[G0W0@ωB97X-D3(BJ)//ωB97X-D3(BJ)] gaseous BH2(iPr), name: isopropylborane (remark: not checked against measurements): binding energy of occupied level 9 (counted from the highest, with levels of like energy grouped) = 22.4 eV, binding energy of occupied level 10 (counted from the highest, with levels of like energy grouped) = 25.0 eV
[G0W0@ωB97X-D3(BJ)//ωB97X-D3(BJ)] gaseous POCl3, name: phosphoryl chloride (remark: not checked against measurements): binding energy of occupied level 9 (counted from the highest, with levels of like energy grouped) = 26.4 eV, binding energy of occupied level 10 (counted from the highest, with levels of like energy grouped) = 28.1 eV, binding energy of occupied level 11 (counted from the highest, with levels of like energy grouped) = 31.6 eV